[r²SCAN] Au2BiO4Sc in P-3m1: lattice constant a = 3.440 Å, density = 9.255 g/cm³, mean distance to the nearest neighbour = 2.089 Å, shortest distance from Sc to its first shell of neighbours = 2.186 Å, longest distance from Sc to its first shell of neighbours = 2.186 Å
[r²SCAN] Ge3Pd3TaTi2 in Amm2, -1.5% biaxial strain in the (100) plane: lattice constant a = 3.825 Å, lattice constant b = 11.17 Å, lattice constant c = 6.492 Å, density = 9.743 g/cm³, mean distance to the nearest neighbour = 2.528 Å, shortest distance from Pd to its first shell of neighbours = 2.423 Å